Within HSE06 + SOC, the In0.5625Ga0.4375As/In0.875Al0.125As interface, pseudomorphic on InAs(001) is found to have an electron barrier from the first layer into the second of 0.0925 eV, a hole barrier from the first layer into the second of 0.186 eV, a theoretical first layer's gap of 0.208 eV and a theoretical second layer's gap of 0.487 eV.
ScAs on GaAs(110) was studied in DFT (r2SCAN), where its interface energy equals 0.747 J/m².
Cu2MgSiS4(010) on a tetragonal PbTiO3(100) substrate was studied in r²SCAN+rVV10 with HSE06 band edges, where its valence offset (film less substrate) equals 0.429 eV and its conduction offset (film less substrate) equals 0.678 eV.
Within r²SCAN with HSE06 band edges, Eu on CdS(000-1) (remark: this method failed a lab check: a barrier's change between two contacts on one III–V crystal; this method failed a lab check: a barrier's change between two nitrides or other such compounds on Si or Ge) is found to have an electron barrier of -0.578 eV and a hole barrier of 2.74 eV.
Within r²SCAN+rVV10, Fm-3m Ca(111) on R-3m PdCoO2(01-12) is found to have a work of separation of 2.66 J/m², a shortest distance across of 2.12 Å and a contact potential of -1.84 eV.
Within r²SCAN+rVV10 with HSE06 band edges, Rb2P3(001) on a SnO2(110) substrate is found to have a valence offset (film less substrate) of 3.24 eV and a conduction offset (film less substrate) of 1.74 eV.
Within r²SCAN+rVV10 with HSE06 band edges, NaScO2(0001) on a hexagonal MoS2(0001) substrate is found to have a valence offset (film less substrate) of 0.416 eV and a conduction offset (film less substrate) of 4.76 eV.
Pbca ZnSb(001) on R-3m Bi2GeTe4(0001) was studied in r²SCAN+rVV10, where its work of separation equals 0.205 J/m², its shortest distance across equals 2.93 Å and its interface dipole equals 0.186 eV.
Within r²SCAN+rVV10, P-3m1 CaMg2As2(10-11) on Pnma CsPbBr3(010) is found to have a work of separation of 0.653 J/m², a shortest distance across of 2.60 Å and an interface dipole of -1.13 eV.
FeCo(110) on a MoO3(100) substrate was studied in r²SCAN+rVV10 (remark: this method failed a lab check: work of separation), where its work of separation equals 1.75 J/m².
RbO(011) on a cubic GeTe(110) substrate, lattice match 2 was studied in r²SCAN+rVV10, where its work of separation equals 0.330 J/m², its shortest distance across equals 3.56 Å and its interface dipole equals -2.46 eV.
HfB12(100) on a Zr(10-10) substrate was studied in r²SCAN+rVV10, where its work of separation equals 5.12 J/m², its shortest distance across equals 2.20 Å and its contact potential equals 1.04 eV.
NaO(10-10) on an InNbO4(110) substrate, lattice match 2 was studied in r²SCAN+rVV10 with HSE06 band edges, where its valence offset (film less substrate) equals 2.74 eV and its conduction offset (film less substrate) equals 1.85 eV.
Cr(110) on a cubic La2O3(110) substrate was studied in r²SCAN+rVV10 (remark: this method failed a lab check: work of separation), where its work of separation equals 1.53 J/m².
the Ca0.5Pb0.5ZrO3/Ba0.5Pb0.5ZrO3 interface, pseudomorphic on PbHfO3(001) was studied in a dielectric-dependent hybrid + SOC (remark: this method failed a lab check: barrier for electrons), where its electron barrier from the first layer into the second equals -0.550 eV.
Ni2In3(10-10) on an AlN(10-10) substrate was studied in r²SCAN+rVV10 (remark: this method failed a lab check: work of separation), where its work of separation equals 1.77 J/m².